* C2 Ga2 V3(10-10) surface (P6_3/mmc): DFT (r2SCAN) vacuum work function 4.26 eV
* B36 Ca1 V17(0001) surface (P6/mmm): DFT (r2SCAN) vacuum work function 3.11 eV
* TaW2Co2NiB3 (Pnma), (011) surface, no spin: DFT (r2SCAN) vacuum work function 4.82 eV
* palladium(II) selenide (PdSe) (P4_2/mmc), (110) surface: DFT (r2SCAN) vacuum work function 5.46 eV
* C5 Mo4 Nb2(10-1) surface (C2/m): DFT (r2SCAN) vacuum work function 3.95 eV
* alpha-elemental mercury(10-10) surface: r2SCAN+rVV10 vacuum work function 4.35 eV [experimental value: Hg (solid, R-3m): work function = 4.49 eV (83 to 234 K, photoelectric threshold)]
* β-MoGe2 (I4/mmm), (110) surface: r2SCAN+rVV10 vacuum work function 4.26 eV
* Cr2NbO3 (P4/mmm), (111) surface: DFT (r2SCAN) vacuum work function 4.16 eV
* Mn2Al2Si (P4/nmm), (100) surface: DFT (r2SCAN) vacuum work function 4.62 eV
* B1 Nb2(103) surface (I4/mcm): DFT (r2SCAN) vacuum work function 3.98 eV
* full-Heusler Rh2MnSn(221) surface: DFT (r2SCAN) vacuum work function 4.26 eV
* C1 O2 Sc2 Ta1(10-12) surface (P6_3/mmc): DFT (r2SCAN) vacuum work function 3.06 eV